Computed values

## amorphous InGaZnO4 quenched at 3 K/ps, O atom (bonded to 1 In, 1 Ga and 1 Zn; 3.74 Å from the defect) at interstitial H (charge -1; as a hydroxyl; nearest metals In at 2.5 Å, In at 2.5 Å, In at 2.7 Å, Zn at 2.8 Å and Zn at 2.8 Å)
LAK on r2SCAN geometries results
remark: such values missed their lab check; a learned potential made the glass; it may ionize in a larger cell; metals trap two of the electrons, and in HSE06 such forms are almost never as stable as charge +1; includes a lasting rearrangement of the glass
NQCC C_Q for ¹⁷O: 5.18 MHz